Computed values

HSE06 hybrid DFT predicts that F on the O site neighboring N on the O site in α-aluminum(III) oxide (charge -1, spin 1/2, about C1 symmetry, nucleus: Al with 5 O at 1.87 to 2.11 Å, with the most spin) (remark: this charge is never the stable one; the isotropic part lacks core polarization) has an isotropic hyperfine parameter a for ²⁷Al of 1621 MHz and a ²⁷Al dipolar hyperfine coupling b (A$_{∥}$ = a$_{iso}$ + 2b) of 34.3 MHz.

r2SCAN+rVV10//rev-vdW-DF2 gives the elementary step SiCl$_{4}$(ads) → SiCl$_{3}$(ads) + Cl(ads) on CH$_{2}$CHCH$_{2}$-precovered (2.9 nm⁻²) δ-Ni$_{2}$Si(100) with Ni termination, indexed in the b < a < c setting (periodic surface cell of 1.05 square nanometres) (remark: the same calculation in rev-vdW-DF2 missed its lab check on clean surfaces' barriers; the layer rearranges into a higher form than its reference, and a lower one may exist; it binds differently on the clean surface; the clean surface's value is doubtful) a ΔΔE_TS (covered − clean, each vs. gas phase) of 1.11 eV.

HSE06 hybrid DFT predicts that a single aluminum vacancy near the interface of fully strained Al$_{0.5}$Ga$_{0.5}$N on (0001)-oriented GaN (in Al$_{0.5}$Ga$_{0.5}$N, 4.1 Å from interface 1 (GaN (0001), Ga face, against Al$_{0.5}$Ga$_{0.5}$N), 4 N first neighbours) (remark: one site in one model; this method missed its lab check) has a defect level above the GaN VBM for a change of charge from -1 to -2 with atoms frozen in the initial-state geometry of 2.42 eV, a Franck-Condon relaxation energy in charge state -2 after the vertical transition from -1 of 0.61 eV, a defect level above the GaN VBM for a change of charge from -2 to -1 with atoms frozen in the initial-state geometry of 1.24 eV, a Franck-Condon relaxation energy in charge state -1 after the vertical transition from -2 of 0.57 eV and a ΔQ between the relaxed geometries of charge states -1 and -2 of 1.5 amu^½ Å.

r2SCAN on r2SCAN+rVV10 geometries gives a surface Ru atom (bonded to O and 9 Ru, and to Cl of the adsorbate; 1.1 Å below the adsorbate-free surface's top heavy atom; one of 2 alike) beside intact adsorbed WCl5 on Ru(0001)-(2×2) with 0.25 ML of O in hcp sites (adsorbed at an areal density of 0.99/nm²) a ground-state Bader charge of Ru of 0.33 e and a Bader charge on Ru in the core-hole state, including the charge of the hole of 0.01 e.

DFT (PBEsol) gives a monolayer of TaOI$_{2}$ isostructural with NbOI$_{2}$ (without the polar distortion, lattice held at that of the polar form) (remark: not checked against measurements; it has no polar well) an E$_{tot}$ − E$_{tot}$(polar) of 0.0 meV per 8-atom cell.

CCSD(T)//ωB97X-D3(BJ) gives RhClF5 + HCl → RhCl2F4 + HF (gas-phase protonolysis) (remark: the same calculation in ωB97M-V missed its lab check on activation energies; its basis overbinds saddles with such heavy atoms, so the barrier is probably too low) a transition-state enthalpy relative to the free reactants at 298 K for the quartet pathway of -26.4 kJ mol⁻¹.

r2SCAN meta-GGA gives an H atom (of a hydroxyl; nearest O at 0.974 and 1.77 Å; its O has Zn at 1.97 Å (which has 5 O), In at 2.18 Å (5 O)) at interstitial H (charge -1; as a hydroxyl; nearest metals Zn at 2.5 Å, In at 2.6 Å, In at 2.6 Å, In at 2.7 Å and In at 3.1 Å) in non-crystalline In-Zn oxide of metal composition In:Zn = 5:1 (remark: such values missed their lab check, which had only other elements; a learned potential made the glass; it may ionize in a larger cell; metals trap two of the electrons, and in HSE06 such forms are almost never as stable as charge +1; includes a lasting rearrangement of the glass) a NQCC C_Q for ²H of 0.256 MHz and a η (EFG) of 0.11.

r2SCAN meta-GGA gives a Ga atom (bonded to 4 O; to 5 O without the defect; 3.06 Å from the defect) at interstitial H (charge -1; as a hydroxyl; nearest metals Ga at 2.3 Å, Zn at 2.5 Å, In at 2.6 Å, Ga at 3.1 Å and In at 3.1 Å) in amorphous In-Ga-Zn-O (In:Ga:Zn = 2:3:1) (remark: such values missed their lab check; a learned potential made the glass; metals trap two of the electrons, and in HSE06 such forms are almost never as stable as charge +1; includes a lasting rearrangement of the glass; the sign means little, as η is near 1) a ⁷¹Ga quadrupolar coupling constant C_Q of 9.2 MHz and a η (EFG) of 0.97.